{"compound": "wurtzite AlN", "system": "hafnium–gallium defect pair (Hf_Al–Ga_Al), charge 0, spin 1/2, about C1 symmetry, nucleus: Al with 4 N at 1.87 to 1.90 Å, 5.34 Å from the atom with the most spin", "method": "HSE06 hybrid DFT", "remark": "the isotropic part lacks core polarization", "isotropic ²⁷Al hyperfine coupling a [MHz]": 24.3, "axial ²⁷Al hyperfine coupling b (A∥ = a + 2b) [MHz]": 1.19}